First-principles data

Task: estimate the PBEsol at r2SCAN's lattice result for interstitial O complexed with an interstitial H atom in monoclinic Ga2O3 (charge +1, at a 3-fold site of O, C1 symmetry, local vibrational mode: the 2nd highest of 4, a bend or wag of H across its bond to O).
Answer: harmonic frequency calculated in the 80-atom host supercell with one k-point 1300 cm^-1

Q: What does PBEsol give for vacancy-mediated Ni diffusion on the Zn sublattice in OZn (path: the lowest for long-range travel within one plane, charge -2) (remark: a rival form or path lies close; the supercell may bias an open shell's anisotropy; not checked against measurements)?
A: The strain derivative of the migration barrier for biaxial strain in the (001) plane (tensile positive) is 78 meV/%, the minimum strain derivative of the migration barrier over orientations, uniaxial stress along [100] (tensile strain positive) is -8 meV/% and the (∂E_m/∂ε)_max over orientations, uniaxial stress along [100], tension positive is 71 meV/%.

Q: What does HSE06-D3(BJ)//r2SCAN+rVV10 with a ωB97M-V cluster correction give for the etch step (*N)2(*NH)SiF + HF(g) + H2O(g) → (*N)2SiF2···*NH2 + H2O(g) (HF adding across the Si-N back bond (to *NH), with H2O as the proton's relay) on OH/NH-terminated β-Si3N4(0001) (6.0 OH/nm², 6.0 NH/nm²) (1.50 nm² cell) (remark: r2SCAN+rVV10 missed its lab check on barriers; a higher saddle may lie on the way; a lower path may exist; the surface is metastable, as it has a lower form)?
A: The barrier height ΔE‡ above the adsorbed pre-reaction complex is 1.77 eV, the relative TS energy (separated reactants = 0) is 0.72 eV and the reverse activation energy relative to the adsorbed products is 0.84 eV.

Q: What does r2SCAN+rVV10//rev-vdW-DF2 give for Rh(C2H4)2Cp adsorbed on Rh(111) precovered with 10.2 O per nm² (1.57 nm² cell) (remark: the same calculation in rev-vdW-DF2 missed its lab check on clean surfaces; the slab's lower magnetic state isn't used; it binds differently on the clean surface)?
A: The adsorption energy relative to that on the clean surface (positive = destabilized) is 0.37 eV.

Q: What does LC-ωPBE-D3(BJ)/SMD//B3LYP-D4 give for the aqueous cleavage of the Sn-O bond of Sn(OH)3-OIn(OH)2(H2O) (a cluster model of an oxide of In, Ga, Zn or Sn, such as IGZO or ITO) by oxalic acid (3 further explicit waters, etchant at 1 mol/L, a path on which the metal first binds the new group) (remark: this method missed its lab check; the metal has fewer neighbors than in many solids, so may react far more easily than its film; the metal may hold too few waters; ωB97M-V's barriers on metals are below measured ones; forms with a further bridge, which can be much lower, were left out)?
A: The ΔG‡ at 25 °C (maximum rise in G from the reactants or any prior minimum) is 70.8 kJ/mol and the log10 k (Eyring, per bond, k in s⁻¹, 25 °C, 1 M etchant) is 0.4.

Task: estimate the r2SCAN+rVV10//rev-vdW-DF2 result for the reaction of adsorbed Mo(NH2)F with adsorbed H to produce adsorbed Mo(NH2) and HF on the Mo/N-terminated (001) surface of β-Mo2N (remark: the same calculation in rev-vdW-DF2 missed its lab check; the saddle is only one stage's, and another may be higher; DFT didn't follow the whole path).
Answer: activation energy relative to the separately adsorbed reactants 2.36 eV

Q: What does transition-state theory on optB88-vdW//r2SCAN+rVV10 give for the reaction O-H* + Ru(tmm)(CO)3 → O-Ru(CO)3(tmm·H)* (Ru(tmm)(CO)3 = tricarbonyl(trimethylenemethane)ruthenium) at a full inhibitor layer of bis(dimethylamino)dimethylsilane (bound by SiMe2(NMe2)2 + H* → SiC4H12N* + C2H7N; 2.3 per nm²) on hydroxylated monoclinic ZrO2(-111), with 4.5 bridging OH per nm² (1.33 nm² cell, gas at 10 Pa) (remark: not checked against measurements; from a constrained structure, not a true saddle; other bonds change too; the final products' energy is unknown; the reference layer relaxed to a lower form; with estimated vibrations)?
A: The lg(r_net / s⁻¹) per site, competing pathways excluded, T = 150 °C is -49.8, the lg(r_net / s⁻¹) per site, competing pathways excluded, T = 250 °C is -40.4 and the lg(r_net / s⁻¹) per site, competing pathways excluded, T = 350 °C is -34.0.

Task: estimate the ωB97M-V//ωB97X-D3(BJ) result for the IrOF + F⁻ channel of DEA to gaseous IrOF2 (remark: not checked against measurements).
Answer: reaction threshold energy from thermochemistry at 0 K -0.07 eV

Task: estimate the CCSD(T)//ωB97X-D3(BJ) result for the gas-phase dissociative electron attachment e⁻ + BH2(NCO) → BH2⁻ + NCO (remark: not checked against measurements; a ground state's spin is unsure).
Answer: reaction threshold energy from thermochemistry at 0 K 5.61 eV

Task: estimate the LAK on r2SCAN geometries result for a Ga atom (bonded to 4 O at 1.80 to 1.90 Å) in non-crystalline In–Ga–Zn oxide with [In]:[Ga]:[Zn] = 2:1:1 (defect-free, quenched sample 5) (remark: such values missed their lab check; a learned potential made the glass).
Answer: ⁷¹Ga quadrupole coupling constant (C_Q) 25.0 MHz

Q: What does r2SCAN+rVV10 give for DMATMS adsorbed on the bare Pt(111) surface (coverage 0.94 per nm², intact)?
A: The Bader charge on the adsorbate (net, positive for electron loss) is 0.26 e and the adsorbate-induced work function change is -1.61 eV.

Q: What does scalar-relativistic PBE0 give for the isolated neutral Na–Au diatomic system (lowest electronic state found, relative to the separate atoms) (remark: not checked against measurements)?
A: The interaction energy ΔE_int at 1.2 Å is 44.15 eV, the interaction energy ΔE_int at 1.3 Å is 28.45 eV, the interaction energy ΔE_int at 1.4 Å is 18.13 eV, the interaction energy ΔE_int at 1.5 Å is 11.36 eV, the interaction energy ΔE_int at 1.6 Å is 6.858 eV and the interaction energy ΔE_int at 1.8 Å is 1.746 eV.

Task: estimate the rev-vdW-DF2 result for the reaction SiH3I* → SiH3* + I* on Si-terminated Mo3Si(110) (remark: it probably has a faster way to split).
Answer: breaking Si-I bond distance at the TS 2.92 Å, transition-state imaginary-mode wavenumber with immobile slab atoms, sign dropped 39 cm^-1, net atomic Bader charges summed over the adsorbate in the transition state -0.52 e and zero-point energy contribution to the forward activation barrier -0.02 eV

Q: What does PBEsol (partly with r2SCAN force constants) + T-matrix and Boltzmann transport give for Li incorporated on the Zn sublattice in GaInO4Zn (R3m) (ordered model, charge -1, no free-carrier scattering, 1e20 defects/cm³, averaged over directions) (remark: the same calculation in r2SCAN missed its lab check on dopants that give free carriers; the defect's scattering is probably a little low; the real, disordered material conducts heat much less well)?
A: The lattice thermal conductivity κ_L at room temperature for a boundary mean free path of 20 nm is 4.94 W/(m K), the lattice thermal conductivity κ_L at room temperature for a boundary mean free path of 100 nm is 8.59 W/(m K) and the lattice thermal conductivity κ_L at room temperature for a boundary mean free path of 1000 nm is 14.7 W/(m K).

Task: estimate the r2SCAN+rVV10 result for antipolar orthorhombic (Pbca) Hf0.5Zr0.5O2 with Zn on 9.38% of the cation sites and compensating vacancies on 4.69% of the O sites (stress-free, one quasi-random Zr15Hf14Zn3O61 cell) (remark: not checked against measurements).
Answer: shortest edge length of the pseudo-cubic unit cell 5.040 Å, median of the three pseudocubic lattice parameters 5.105 Å and longest edge of the pseudocubic cell 5.173 Å

Q: What does LAK on r2SCAN geometries give for an O atom (bonded to 3 In and 1 Zn; 3.48 Å from the defect) at interstitial H (charge -1; as a hydroxyl; nearest metals In at 2.6 Å, In at 2.6 Å, In at 2.6 Å, In at 2.7 Å and In at 3.4 Å) in amorphous In-Ga-Zn oxide (In:Ga:Zn = 10:1:1) (remark: such values missed their lab check; a learned potential made the glass; it may ionize in a larger cell; metals trap two of the electrons, and in HSE06 such forms are almost never as stable as charge +1)?
A: The C_Q (e²qQ/h) of ¹⁷O is 1.70 MHz.

Q: What does LDA give for perovskite SrTiO3 with 1 Sr replaced by Ba in a supercell of 4 formula units ((001) film at +2% biaxial strain, space group Pm, pseudocubic axes a ≤ b, single domain at 0 K and fixed strain) (remark: the same calculation in r2SCAN+rVV10 missed its lab check; functionals give different space groups; for one orientation of the dopants; the cell is polar, so this may be a frozen ferroelectric's response; omits the quantum motion that keeps real SrTiO3 non-polar)?
A: The large-signal out-of-plane permittivity over ±1 MV/cm is 85.8, the out-of-plane ΔP at 1 MV/cm is 7.51 μC/cm² and the stored energy density at an out-of-plane field of 1 MV/cm is 3.67 J/cm³.

Task: estimate the HSE06 result for an N atom (bonded to 4 Ga at 1.95 to 1.96 Å; 6.1 Å into the Al0.25Ga0.75N from the interface at the N face (000-1) of Al0.25Ga0.75N) in a stack of Al2O3/Al0.25Ga0.75N(0001) (remark: one small model of the interface; the glass has partly ordered).
Answer: N IAO charge (ground state) -0.85 e

Q: What does ωB97M-V/SMD//B3LYP-D4 give for the aqueous HF2⁻ etch step on SiN_x (cage cluster Si4(NH)6, Si-N bond broken at corner Si(NH2)-NH, other corners H-passivated) (3 further explicit waters, etchant at 1 mol/L, associative path) (remark: this method missed its lab check; in ωB97M-V/SMD it lies below a neighboring minimum, so is no barrier from that side)?
A: The free energy of the second transition state (Si–N bond breaking) relative to the isolated reactants at 25 °C is -15.9 kJ/mol.

Q: What does r2SCAN+rVV10 give for one CO2 molecule in amorphous SiC:H with a hydrogen content of 42 at.% (simulation cell Si40C44H60) (at one cell's bottleneck, centred 1.55 Å from the nearest atom of the undisturbed glass, closest contact O to H 1.92 Å) (remark: not checked against measurements; the glass is a bond-switching model; for the intact gas, which may also react with the glass)?
A: The permeation barrier (highest point on the lowest-barrier path through the glass, relative to the free gas) is 2.14 eV, the energy barrier for diffusion along the easiest path through the glass (highest point minus lowest-energy site) is 1.69 eV and the zero-point energy correction to the permeation barrier is 0.05 eV.

Q: What does RPBE//rev-vdW-DF2 give for star-C4 adsorbed on Ir(211) (star-C4: three bare carbon atoms around a fourth) (remark: the same calculation in rev-vdW-DF2 missed its lab check; the surface itself rearranges)?
A: The E_f (vs. CH4(g), H2(g)) is 7.83 eV.

Q: What does r2SCAN + one-dimensional multiphonon theory with HSE06 coupling give for a substitutional Ru impurity in Ge (net spin 0 μB at charge 0 and 1 μB at charge -1) (remark: one charge would lose its carrier to a band; depends on the cell's size; such values missed their lab check badly, and real capture can be far faster)?
A: The electron capture cross section by direct multiphonon emission at room temperature for the defect in charge state 0 is 1.5e-17 cm².

Task: estimate the ωB97M-V//ωB97X-D3(BJ) result for the gas-phase dissociative ionization e⁻ + ZrCp(OH)2 → Zr(OH)2 + Cp⁺ + 2 e⁻ (remark: not checked against measurements; a ground state's spin is unsure).
Answer: reaction threshold energy from thermochemistry at 0 K 12.98 eV

Q: What does PBEsol give for the band of the Si-O stretch of OH bonded to Si (mixed with the motion of the slab's own bonds; the 3rd highest in wavenumber of 3 such; 2 modes per cell) at the reacting site after the step O-SiHCl2* + H2O → O-SiHCl(OH)* + HCl (earlier: SiHCl3 binds at O-H and loses Cl as HCl) on amorphous SiO2 surface with 4.1 OH groups per nm² (1.5 nm² cell) (remark: such values missed their lab check in r2SCAN+rVV10; one small patch, and a learned potential made the glass; the product may have lower forms)?
A: The intensity-weighted mean harmonic frequency is 915 cm^-1.